formula; symmetry; case; method; theoretical band gap [eV]
GeO4Ti; P-4m2; constrained to the GeSnO4 lattice; GW (G0W0 from PBE); 2.5
ordered In1.5Ga0.5O3; R3; uniaxial [0001] strain of +2.4%; HSE06@PBE; 2.6
Al4Co2IrNi; Pmmm; biaxial ε∥ = -2.25%, (001) plane; r²SCAN; 0.0
TaNbN2; Imm2; +3% biaxial strain in the (001) plane; GW (G0W0 from PBE); 0.7